Crystal  Space group  System  Functional  Remark  Result
WSTe  Cm  Cl$_\text{Te}$ defect (site 2 of 4), doped with 12.5% chlorine  r2SCAN+rVV10  -  calculated energy gap between occupied and unoccupied states 0.000 eV
Ba2V3O9  P21  Cl substituting for O (site 9 of 9), 1 in 18  LC-ωPBE  -  calculated energy gap between occupied and unoccupied states 8.157 eV; total spin magnetic moment of the cell 3 μ_B; highest spin magnetic moment among all atomic sites 1.589 μ_B
A15 V3Pt  Pm-3n  Cu substituting for Pt, 1 in 8  r²SCAN  -  average DOS within approximately ±0.4 eV of the Fermi level 1.146 states/eV per atom
Y$_2$SiSe (10$\bar{1}$0) surface  R$\bar{3}$m  7.0 Å slab  HSE06  doubtful: it includes the strain energy of another functional's geometry  surface formation energy 1.6 J/m²
ZrIrCuGa  F$\bar{4}$3m  -  PBEsol  -  cell volume per atom 15 Å³ per atom
BaYAgTe$_3$  Cmcm  -  LDA  doubtful: it includes the strain energy of another functional's geometry  formation energy from the elements -1.3 eV/atom
antifluorite Mg2Ge  Fm-3m  Ag substituting for Mg, 1 in 16  MS2  doubtful: the cell isn't fully relaxed  total spin magnetic moment of the cell 0.471 μ_B; highest spin magnetic moment among all atomic sites 0.038 μ_B
Co4Ni2Zn2C  P4/mmm  -  optPBE-vdW  -  total magnetic moment per atom 0.4 μB per atom
NiCu$_3$  P4/mmm  neutral Ni$_\text{Cu}$ defect (next to 12 Cu), 32-atom supercell, Ni-rich conditions  r2SCAN+rVV10  -  defect formation energy 0.2 eV
Mo$_6$PtAl  P$\bar{4}$m2  neutral Mo$_\text{Al}$ defect, 32-atom simulation cell, with respect to the elemental phases  mBEEF  doubtful: it includes the strain energy of another functional's geometry  defect formation energy 1.3 eV
Sr$_2$ZnTeO$_6$  C2/m  Sb$_\text{Zn}$ defect, 1 out of 4  PBEsol  -  ΔE$_{sub}$ 2.3 eV
InAl$_3$Ga$_2$Te$_3$Se$_3$  Cm  -  PET-OMAD-S+D3(BJ) (machine-learned potential)  -  polycrystalline shear modulus in the Voigt-Reuss-Hill approximation 18.81 GPa; Young's modulus (Voigt–Reuss–Hill average) 46.99 GPa; frequency of the highest optical mode at Γ in the computed cell 390.2 cm^-1; mixing energy relative to InGa$_5$Te$_3$Se$_3$ and InAl$_5$Te$_3$Se$_3$ in the Cm structure -1.408 meV per atom; Poisson's ratio (Hill) 0.249
ZrTi$_2$Sn$_2$S$_{10}$  P3m1  P$_\text{S}$ defect (site 6 of 10), 1 out of 30  r2SCAN+D3(BJ)  -  cell parameter a 3.568 Å; lattice parameter c 29.10 Å; doped-site bond distance d$_{avg}$, averaged over the 3 nearest neighbours 2.589 Å; relative variation of the volume per atom -0.268 %
BaAuZn$_2$Si  I4mm  -  r²SCAN  -  average DOS within approximately ±0.2 eV of the Fermi level 0.355 states/eV per atom
NaMoCl$_6$  R$\bar{3}$  neutral Cl$_\text{i}$ defect, periodic cell with 32 atoms  HSE06  -  total spin magnetic moment of the cell 3 μ_B; highest spin magnetic moment among all atomic sites 0.882 μ_B
Ba4SiCl4  C2/m  -  r2SCAN+D3(BJ)-ATM  -  effective mass of electrons 0.54 m_0
Ti$_4$CP$_2$N  P$\bar{3}$m1  As$_\text{P}$ defect, 1 out of 8  HSE06  -  average DOS within approximately ±0.4 eV of the Fermi level 0.324 states/eV per atom
U$_2$Pd$_2$Sn (100) surface  P4/mbm  7.4 Å slab  GAM  -  work function φ 3.2 eV
strontium thioaluminate  Cccm  Ge$_\text{Al}$ defect, 1 out of 12  CAM-B3LYP  doubtful  calculated largest energy gap near the Fermi level 3.599 eV
In3Ga5Al2P6As4  C2  -  GFN1-xTB (tight binding)  -  cell volume per atom 23 Å³ per atom
ordered Sn$_{0.5}$Si$_{1.5}$S$_3$  R3  -  r2SCAN+rVV10  -  cell volume per atom 22 Å³ per atom
Nb$_3$Mo$_4$  R$\bar{3}$  Ta$_\text{Nb}$ defect, 1 out of 12  HSE06  -  average DOS within approximately ±0.4 eV of the Fermi level 0.497 states/eV per atom
MgZrPtPd  F$\bar{4}$3m  In$_\text{Mg}$ defect, 1 out of 8  PET-OMat-S (machine-learned potential)  -  ΔE$_{sub}$ 0.3 eV
Y$_3$AlS  R$\bar{3}$m  -  vdW-DF2  -  average DOS within approximately ±0.4 eV of the Fermi level 0.703 states/eV per atom
NaBaAgSnSe$_4$  I$\bar{4}$  Pb$_\text{Na}$ defect, 1 out of 4  r²SCAN  -  ΔE$_{sub}$ 2.5 eV
Sc$_2$Ni$_3$SnGe  Pm  -  BEEF-vdW  -  formation energy from the elements -0.6 eV/atom
Zr$_3$NbC$_2$N$_2$  R$\bar{3}$m  -  r²SCAN  -  cell parameter a 3.248 Å; lattice parameter c 31.77 Å
La$_2$ScTiO$_6$  P2$_1$/c  -  MACE-MPA-0 (machine-learned potential)  -  minimum optical phonon frequency ω$_{min}$ at the Γ point (imaginary modes negative) 80.44 cm^-1
Rb$_2$NaTlF$_6$  Fm$\bar{3}$m  Pb$_\text{Tl}$ defect, 1 out of 4  evGW0@r2SCAN  -  calculated energy gap between occupied and unoccupied states 3.576 eV
Cs$_2$AgF$_5$  P4/mmm  -  PBEsol  -  elastic stiffness coefficient c$_{44}$ 8.01 GPa; Poisson's ratio (Hill) 0.313
NaH$_2$I  P2$_1$/m  Te$_\text{I}$ defect, 1 out of 8  rev-vdW-DF2  -  calculated largest energy gap near the Fermi level 3.384 eV; calculated energy gap between occupied and unoccupied states 0.000 eV
ordered Sc$_{0.5}$Ga$_{0.5}$N  Cm  -  PBEsol  -  cell volume per atom 12 Å³ per atom